First-principles data

GGA-PBE gives He at an interstitial site (He_i) in Al3Os (P63/mmc, #194) a single-atom helium binding energy in the host of -1.54 eV, a relaxation volume of one He interstitial of 3.3 Å³ and a ΔM_tot of the cell on adding one He atom of 0.00 μB.

r²SCAN gives interstitial He in CeTaC2 (Pnma) a single-atom helium binding energy in the host of -2.26 eV, a relaxation volume of one He interstitial of 5.7 Å³ and a ΔM_tot of the cell on adding one He atom of 0.00 μB.

r²SCAN predicts that He at an interstitial site (He_i) in Sn2Zr5Si (Cmcm, #63) has a single-atom helium binding energy in the host of -1.81 eV, a relaxation volume of one He interstitial of 4.8 Å³ and a ΔM_tot of the cell on adding one He atom of 0.00 μB.

r²SCAN predicts that He at an interstitial site (He_i) in Sn2NiNb4Si (I4/mcm, #140) has a single-atom helium binding energy in the host of -3.22 eV, a relaxation volume of one He interstitial of 8.1 Å³ and a ΔM_tot of the cell on adding one He atom of 0.01 μB.

r²SCAN gives He at an interstitial site (He_i) in Al10Cu3Zr2 (P4/mmm, #123) a single-atom helium binding energy in the host of -1.75 eV, a relaxation volume of one He interstitial of 6.2 Å³ and a ΔM_tot of the cell on adding one He atom of 0.00 μB.

r²SCAN predicts that He at an interstitial site (He_i) in pentatitanium trisilicide (P63/mcm, #193) has a single-atom helium binding energy in the host of -2.22 eV, a relaxation volume of one He interstitial of 4.7 Å³ and a ΔM_tot of the cell on adding one He atom of 0.00 μB.

r²SCAN predicts that He at an interstitial site (He_i) in Ni2ZrY (Pmn21, #31) has a single-atom helium binding energy in the host of -1.91 eV, a relaxation volume of one He interstitial of 4.9 Å³ and a ΔM_tot of the cell on adding one He atom of 0.00 μB.

r²SCAN predicts that He at an interstitial site (He_i) in Ta2La3N6 (I4/mmm, #139) has a single-atom helium binding energy in the host of -0.93 eV, a relaxation volume of one He interstitial of 3.1 Å³ and a ΔM_tot of the cell on adding one He atom of 0.00 μB.